First-principles data

HSE06-D3(BJ)//r2SCAN+rVV10 with a ωB97M-V cluster correction run on α-cristobalite SiO2(101) slab terminated by 4.9 single Si–OH groups per nm² of surface, etch step (*O)3SiF + H2S(g) → (*O)2SiF(SH) + *OH (H2S breaking the Si-O back bond), A_cell = 1.63 nm² (remark: r2SCAN+rVV10 missed its lab check on barriers) finished: Ea (from the adsorbed state) = 2.08 eV, ETS (relative to separated reactants) = 1.59 eV, Ea (reverse) = 0.43 eV
rev-vdW-DF2//r2SCAN+rVV10 run on Cu (111), bare, reaction FC6H4NH2 → C6H5FN* + H* (by N-H scission), in-plane cell area 0.88 nm² (remark: r2SCAN+rVV10 missed its lab check on barriers) finished: activation barrier relative to the adsorbed state = 1.60 eV, apparent activation energy relative to the separated reactants = 0.72 eV
ωB97M-V//r2SCAN+rVV10 run on fluorine-terminated m-HfO2(-111) with a F surface density of 18.3 nm⁻², ligand transfer F* + BCl3 → Cl* + BFCl2, which hands Cl to a top Hf atom (originally bonded to 5 F and 3 O; already with 1 Cl in place of as many F), 1.31 nm² slab cell (remark: r2SCAN+rVV10 missed its lab check on barriers; a lower path may exist; a surface atom is also pulled from its site; the starting surface has a lower form; the surface is metastable, as it has a lower form) finished: Ea from the adsorbed state = 1.09 eV, ETS relative to the separated reactants = 0.63 eV, reverse barrier from the adsorbed products = 1.00 eV, largest cumulative energy rise from any state to a later one on the reaction and desorption pathway = 1.09 eV
r2SCAN+rVV10 run on fluorinated anatase TiO2(001), with 4.7 terminal F per nm², etch step HCl(g) → Cl (on 1 Ti) + H (on 1 O) (HCl splitting its H-Cl bond, starting over Ti and O), 1.28 nm² slab cell (remark: not checked against measurements) finished: Ea from the adsorbed state = 0.16 eV, ETS relative to the separated reactants = -0.11 eV, Eb,rev = 0.57 eV, effective barrier, defined as the largest rise from any state to a later state = 0.16 eV
HSE06-D3(BJ)//r2SCAN+rVV10 run on Cu2O(100) with 5.6 bridging OH/nm² (model of native copper oxide), reaction Hacac → acac* + H* (by O-H scission; Hacac = acetylacetone (enol)), in-plane cell area 1.43 nm² (remark: r2SCAN+rVV10 missed its lab check on barriers) finished: activation barrier relative to the adsorbed state = 1.03 eV, apparent activation energy relative to the separated reactants = 0.12 eV
RPBE//r2SCAN+rVV10 run on Si(100)-(2×1), with one F on each dimer atom, etch step F2(g) → F (on a further Si and a further Si) + F (on the site's own Si), with the surface's Si-Si parted (the first reaction of F2 near the Si-Ge back bond of (*Ge)2SiF2; once the site has reacted with 1 F2; Ge in place of three of the site's Si neighbours), 1.18 nm² cell (remark: r2SCAN+rVV10 missed its lab check on barriers; another bond may react more easily; the saddle may be that of another motion) finished: Ea from the adsorbed state = 0.17 eV, ETS relative to the separated reactants = 0.33 eV, Eb,rev = 5.52 eV, effective barrier, defined as the largest rise from any state to a later state = 0.33 eV
optB88-vdW//r2SCAN+rVV10 run on Mo(110)-(2×1)-O (0.5 ML, threefold hollow sites), reaction Ru(dmbd)(CO)3 → C9H9O3Ru* + H* (by C-H scission, on the surface's metal atoms; Ru(dmbd)(CO)3 = tricarbonyl(2,3-dimethylbutadiene)ruthenium), in-plane cell area 1.12 nm² (remark: r2SCAN+rVV10 missed its lab check on barriers; includes a rearrangement of the surface) finished: activation barrier relative to the adsorbed state = 1.83 eV
RPBE//r2SCAN+rVV10 run on RuAl(110) at zero adsorbate coverage, etch step SF6(g) → F (on 1 Al) + SF5 (on 2 Ru), where the SF5 is held only through its F, with no bond from its S to the surface (SF6 breaking its S-F bond), 1.00 nm² slab cell (remark: not checked against measurements; its electronic state is in doubt; r2SCAN+rVV10's magnetism here may be an artefact) finished: Ea from the adsorbed state = 0.26 eV, ETS relative to the separated reactants = 0.43 eV, Eb,rev = 2.74 eV, effective barrier, defined as the largest rise from any state to a later state = 0.43 eV
r2SCAN+rVV10 run on bare Ru(0001), reaction SiMe3Cl → SiC2H6* + CH3* + Cl* (SiMe3Cl = chlorotrimethylsilane), 1.01 nm² cell (remark: this method missed its lab check on barriers) finished: activation barrier relative to the adsorbed state = 0.62 eV, apparent activation energy relative to the separated reactants = -0.25 eV
rev-vdW-DF2 on r2SCAN+rVV10 geometries run on hydrogenated amorphous silicon carbonitride (a-SiCN:H, 39 at.% H, Si36N22C28H54 cell), reaction Si-CH3 + HBr → Si-Br + CH4 of one molecule with one Si-CH3 bond, at the bond with the lowest TS energy found (remark: barely checked against measurements; the glass is a bond-switching model; probably about 0.2 eV too low, to judge by coupled cluster on molecules; a higher saddle may lie on the way) finished: activation energy relative to the molecule's lowest-energy state next to the bond = 0.68 eV
HSE06-D3(BJ)//r2SCAN+rVV10 with a ωB97M-V cluster correction run on H-Ge(100) surface (2×1, 1 H on each dimer atom), etch step (*Ge)2(*GeH)GeH + HBr(g) → (*Ge)2(*GeH)GeBr + H2(g) (HBr replacing H), A_cell = 1.28 nm² (remark: r2SCAN+rVV10 missed its lab check on barriers; a lower path may exist) finished: Ea (from the adsorbed state) = 1.23 eV, ETS (relative to separated reactants) = 1.00 eV, reverse barrier from the adsorbed products = 1.92 eV, max(E_later − E_earlier) over all pairs of states on the reaction pathway, desorption included = 1.23 eV
rev-vdW-DF2//r2SCAN+rVV10 run on H/GaN(0001), reaction GaCl(g) + H* → GaHCl* (insertion in a surface bond) at a surface Ga atom, 75% H coverage of the top-layer atoms, lateral cell area 1.05 nm² (remark: not checked against measurements) finished: Ea from the adsorbed state = 1.94 eV, TS energy vs. separated reactants = 0.34 eV, energy barrier of the reverse step = 1.72 eV